Simulation summary

| formula | space group | method | reflectance at a wavelength of 450 nm [%] | reflectance at a wavelength of 550 nm [%] | reflectance at a wavelength of 633 nm [%] | reflectance at a wavelength of 650 nm [%] |
|---|---|---|---|---|---|---|
| Ru5VNb4 | P4/mmm, tetragonal | r2SCAN | 62 | 59 | 59 | 59 |
| PtScGe | Pnma, orthorhombic | r2SCAN | 43 | 41 | 44 | 45 |
| IrMoTa2 | P4/mmm, tetragonal | r2SCAN | 57 | 63 | 64 | 62 |
| SrMg3Al2 | C2/m | r2SCAN | 68 | 63 | 62 | 62 |
| Al2Au2Mg2Ca | R-3m, rhombohedral | r2SCAN | 47 | 38 | 61 | 63 |
| OsHo3 | Pnma, orthorhombic | r2SCAN | 52 | 52 | 52 | 52 |
| Zr2AgC | R-3m | r2SCAN | 38 | 32 | 48 | 51 |
| Ga2InRh2 | P4/mbm, tetragonal | r2SCAN | 50 | 50 | 51 | 51 |
| Pd3LaSi | P4mm, tetragonal | r2SCAN | 46 | 47 | 57 | 59 |
| GaMoGe | P3212, trigonal | r2SCAN | 49 | 50 | 48 | 48 |
| In2AuY | Cmcm, orthorhombic | r2SCAN | 57 | 58 | 59 | 59 |
| GaZn2IrSr | P4/mmm, tetragonal | r2SCAN | 43 | 37 | 37 | 36 |
| Ir5Rh2Cr | I4/mmm, tetragonal | r2SCAN | 71 | 73 | 74 | 74 |
| Mo6TaTi | P4/mmm, tetragonal | r2SCAN | 59 | 58 | 60 | 61 |
| AgPd8Sb2 | Immm, orthorhombic | r2SCAN | 55 | 61 | 63 | 64 |
| GaZn2Ag2Mg4 | P-1, triclinic | r2SCAN | 78 | 77 | 78 | 78 |